compound  symmetry  system  functional  result
ZrTaC₂  P4/nmm, No. 129  -  r²SCAN  cell parameter a 3.240 angstrom; lattice constant c 9.154 angstrom; density 10.24 g/cc; avg. NN distance r_NN 2.224 angstrom; shortest interatomic contact 2.182 angstrom
Mo₃VS₃Se₅  P3m1, No. 156  Sb_Se (site 4 of 5), 1 of 15 replaced  r²SCAN+D3(BJ)  cell parameter a 3.254 angstrom; lattice constant c 25.55 angstrom; ⟨d⟩ from the doped site to its 3 NNs 2.771 angstrom; relative change in volume per atom 0.872 %
Co3Ga2Ge  Cmmm  -  PBEsol  cell parameter a 4.030 angstrom; b-axis lattice constant 12.11 angstrom; lattice constant c 2.849 angstrom
Zr7P4  P-1  S substituting for P (site 4 of 4), 1 in 16  r²SCAN  cell parameter a 3.621 angstrom; b-axis lattice constant 8.126 angstrom; lattice constant c 14.81 angstrom; ⟨d⟩ from the doped site to its 8 NNs 2.749 angstrom; relative change in volume per atom -0.184 %